Computed values

Task: estimate the HSE result for an Y atom occupying an Al lattice site neighboring a Ga atom occupying an Al lattice site in wurtzite aluminum nitride [#186] (charge +1, spin 1/2, about C1 symmetry, nucleus: N with 4 Al at 1.85 to 1.91 Å, 2.79 Å from the atom with the most spin).
Answer: ¹⁴N Fermi contact hyperfine constant 2.87 MHz, axial part b of the ¹⁴N hyperfine interaction (A∥ = a_iso + 2b) 3.77 MHz, ¹⁴N NQCC 0.22 MHz, asymmetry of the EFG tensor 0.43, integrated spin magnetization in the atom's Voronoi volume 0.066 electrons and spin-up minus spin-down s occupation in the atom's PAW sphere 0.002 electrons